formula; symmetry; system; method; remark; enthalpy of formation [eV per atom]
In3Al3P2As4; C222; -; r2SCAN+D3(BJ)-ATM; -; -0.50
ScCuOS; R-3m, no. 166; -; GGA-PBEsol; -; -1.99
YScCu2; P4/mmm, no. 123; -; r²SCAN; -; -0.26
RbAg3Se2; P-3m1, no. 164; -; vdW-DF; doubtful: it relaxed to a cell whose proportions differ from the given one's by over 8%; -0.47
Pd7In; I4/mmm, no. 139; -; GGA-PBEsol; -; -0.24
CaPdZn2Ge; Imm2, no. 44; -; GGA-PBEsol; -; -0.47
TaW2B4; Immm, no. 71; -; rev-vdW-DF2; doubtful: it includes the strain energy of another functional's geometry; -0.51
IrPd3Ge2Si2; Pm; -; revTPSS; doubtful: it includes the strain energy of another functional's geometry; -0.56
ZrTi2NiSi4; Pm; -; HSE; -; -0.62
Fe13Ir3; P4/mmm, no. 123; -; DFT-LDA; doubtful: it includes the strain energy of another functional's geometry; 0.11
RuPdGa2; Fm-3m, no. 225; -; PET-OMat-S (machine-learned potential); -; -0.42
LaAuInGa2; Imm2, no. 44; -; PET-OMat-S (machine-learned potential); -; -0.60
ZrTiB4; P6/mmm; -; DFT-LDA; doubtful: it includes the strain energy of another functional's geometry; -1.10
CsNa2Bi; Pmmn, no. 59; -; vdW-DF3-opt2; doubtful: it includes the strain energy of another functional's geometry; -0.42
TaBSe; R-3m, no. 166; isolated sheet, 1-layer slab; r2SCAN+D3(BJ); -; -0.83
LaHfAu2Ga2; P-6m2, no. 187; -; r2SCAN+SOC; doubtful: it includes the strain energy of another functional's geometry; -0.76